{"formula": "NaErS2", "sg": "R-3m", "case": "S vacancy", "xc": "DD-RSH-CAM", "remark": "further charges may be stable; 4f levels left out", "transition level above valence band (+2/+1) [eV]": 2.48, "transition level below conduction band (+2/+1) [eV]": 1.46, "transition level above valence band (+1/0) [eV]": 3.24, "transition level below conduction band (+1/0) [eV]": 0.70}
{"formula": "orthorhombic O8RhSr4Ta", "sg": "#65", "case": "tungsten at the tantalum position (W_Ta)", "xc": "HSE06", "transition level above valence band (+1/0) [eV]": 2.27, "transition level below conduction band (+1/0) [eV]": 1.23, "transition level above valence band (0/-1) [eV]": 3.17, "transition level below conduction band (0/-1) [eV]": 0.33}
{"formula": "hexagonal O3Y2", "sg": "#164", "case": "hydrogen interstitial (H_i)", "xc": "r2SCAN with HSE06 band edges", "transition level above valence band (+1/-1) [eV]": 3.38, "transition level below conduction band (+1/-1) [eV]": 2.36}
{"formula": "spinel CdSc2Se4", "case": "scandium on the cadmium site (Sc_Cd)", "xc": "HSE06", "transition level above valence band (+1/0) [eV]": 1.34, "transition level below conduction band (+1/0) [eV]": 0.01}